DFT results

At the r2SCAN+rVV10 level, the tetragonal Ta2Fe2SnTe(101) surface (No. 115) (non-spin-polarized) (remark: may be polar) shows a surface energy γ of 2.32 J m⁻². At the HSE06+D3 level, orthorhombic SrSnSeS2 (No. 62) shows a magnetic moment of 0.00 μB/atom. According to HSE06+D3, tetragonal Al2SiTe (No. 122) has a computed bandgap of 1.51 eV. According to Boltzmann equation in PET-MAD, on a structure that the potential relaxed and DFT didn't, Co2Al4O9 (C2/m) (temperature: 300) has an off-diagonal fraction κOD/κL at 300 K (phonon Boltzmann transport, MLFF) of 1.90 %, a 4ph share of the total scattering rate of heat-carrying phonons at 300 K (phonon BTE with an ML potential) of 2.6 %, a MFP below which phonons contribute 50% of κ_lat at 300 K (ML potential, BTE) of 122.2 nm, a κph(300 K) along a from Boltzmann transport with a machine-learned force field of 34.83 W/(m·K), a lattice thermal conductivity along the b axis at 300 K from the Boltzmann transport equation with a machine-learning potential of 51.37 W/(m·K) and a κL along c at 300 K (MLIP-BTE) of 38.99 W/(m·K). At the r2SCAN+rVV10 level, monoclinic Sr15LaBi12Br4 (No. 3) shows a computed bandgap of 0.00 eV. According to r²SCAN, the triclinic Zr8O15(111) surface (No. 1) has a surface energy γ of 1.35 J m⁻². At the r2SCAN, for the best-conducting or the mean polarisation level, rhombohedral CuZnSe2 (No. 160) shows an Epl of the lowest plasmon mode (best-conducting or average polarization) of 1.87 eV. At the Boltzmann equation in r2SCAN, with Ga's mass set to 27 level, rhombohedral ordered Ga0.2Al0.8N (No. 160) (temperature: 300, grain: 20, mass of: Ga, mass: 27.0) shows a relative coherence contribution to the lattice thermal conductivity at 300 K (BTE, r2SCAN, one element's mass changed) of 0.00 %, a 4-phonon to total scattering rate ratio τ_4ph⁻¹/τ_tot⁻¹ for heat-carrying modes with one element's mass rescaled (phonon BTE, r2SCAN, 300 K) of 2.0 %, a Λ50 at 300 K (phonon BTE, r2SCAN, mass of one element changed) of 166.2 nm, an a-axis lattice thermal conductivity κ_lat at 300 K with mass substitution on one element (r2SCAN, phonon BTE) of 246.72 W/(m·K), a κL along b at 300 K (r2SCAN, phonon BTE, modified mass for one element) of 246.72 W/(m·K) and a r²SCAN Boltzmann transport lattice thermal conductivity κ_lat along c at 300 K with an artificial mass for one element of 209.16 W/(m·K). At the rev-vdW-DF2 level, tetragonal Ca5BiO5 (No. 123) shows a magnetic moment of 0.00 μB/atom. At the r2SCAN+rVV10 level, monoclinic CsGa3Se5 (No. 14) shows a formation enthalpy of -0.92 eV/atom. At the HSE level, rhombohedral Mg2SnTa2O9 (No. 167) (temperature: 300) shows a κL along c at 300 K (HSE06, phonon BTE) of 6.10 W/(m·K). At the GGA-PBEsol level, hexagonal CaInSn (No. 194) shows a magnetic moment of 0.00 μB/atom. At the r²SCAN level, a (101)-oriented surface of orthorhombic FeSb2 (iron diantimonide) (No. 58) shows a surface energy γ of 0.74 J m⁻². According to r2SCAN+rVV10, the orthorhombic Pt3Ge2Te(031) surface (No. 62) has a surface energy γ of 0.94 J m⁻². At the r2SCAN, from the Fermi surface level, rhombohedral Bi3Se4 (No. 166) shows a r2SCAN mean plasma frequency ωp of 3.25 eV. According to r2SCANh, tetragonal ScTaO4 (scandium orthotantalate) (No. 88) has an ion-clamped dielectric constant of 4.57, a wavenumber of the lowest optical phonon at the Γ point of 43 1/cm, a top of the phonon spectrum at Γ with the LO–TO correction applied of 877 1/cm, a smallest principal static dielectric constant of 60.0 and an average frequency of the IR-active modes of 82 1/cm. At the r²SCAN level, tetragonal MgGaAlO4 (No. 91) shows a B0 of 193 GPa. At the strained cells' levels (r2SCAN, without spin-orbit coupling) level, Ir2HgZnIn4 (P42/m) (temperature: 600, bands: hse06, carriers: holes, doping: 19) shows a valence-band deformation potential of 2.2 eV. At the r²SCAN level, SrThV2O8 (Pc) shows a magnetic moment of 0.00 μB/atom. At the r²SCAN level, orthorhombic Sc7SiS5 (No. 63) shows an atomic volume of 18.5 A^3/atom. At the r2SCAN+rVV10 level, trigonal Be4GeTe5 (No. 156) shows a decomposition energy ΔEd (compound minus competing phases) of 48 meV per atom. According to r2SCAN+U, monoclinic Ba7Mn4O15 (No. 14) (temperature: 300) has a Γ_4ph/Γ_total of heat-carrying phonons at 300 K (r2SCAN+U, BTE) of 6.2 % and a Λ50 (r2SCAN+U phonon BTE, 300 K) of 44.3 nm. At the r²SCAN level, ZnAlGeN3 (C222) (temperature: 300) shows a largest eigenvalue of κ_lat (r2SCAN, phonon BTE, T = 300 K) of 68.21 W/(m·K), an isotopically pure average lattice thermal conductivity at 300 K (r2SCAN, BTE) of 70.33 W/(m·K), a Γ_4ph/Γ_total of heat-carrying phonons at 300 K (r2SCAN, BTE) of 2.6 %, a phonon mean free path at which the normalized cumulative κL reaches 0.5 (BTE with r2SCAN, T = 300 K) of 387.1 nm, a κ_lat along the a axis at 300 K from the phonon Boltzmann equation in r2SCAN of 68.21 W/(m·K) and a BTE-calculated b-direction phonon thermal conductivity κph at 300 K in r2SCAN of 55.74 W/(m·K). According to vdW-DF-cx, Zn2GaAl2 (I4/mmm) has an atomic volume of 15.8 A^3/atom.